Calculated properties

At the r2SCAN+rVV10 level, the band of the bend of OH bonded to Si (mixed with the antisymmetric Si-O stretch of OH bonded to Si; 6 modes per cell) at the reacting site before the step O-H* + HfCl4 → O-HfCl3* + HCl on α-quartz SiO2(0001) with a geminal silanol density of 9.7 nm⁻² (in-plane cell area of 1.4 nm²) (remark: such values missed their lab check in r2SCAN+rVV10) shows a harmonic freq. (intensity-weighted avg.) of 1040 cm⁻¹ and a harmonic frequency of the deuterated isotopologue (D replacing H) of 782 cm⁻¹.